First-principles data

- TaNbMoAl9 in Fmm2, neutral H interstitial, 36-atom cell: PBEsol electronic density of states near the Fermi level (within about 0.4 eV) 0.332 states/eV per atom
- Ba$_2$MgPtO$_6$ in Fm$\bar{3}$m, No. 225, Sn dopant on a Mg site, 1 out of 4: r2SCAN electronic density of states near the Fermi level (within about 0.4 eV) 0.588 states/eV per atom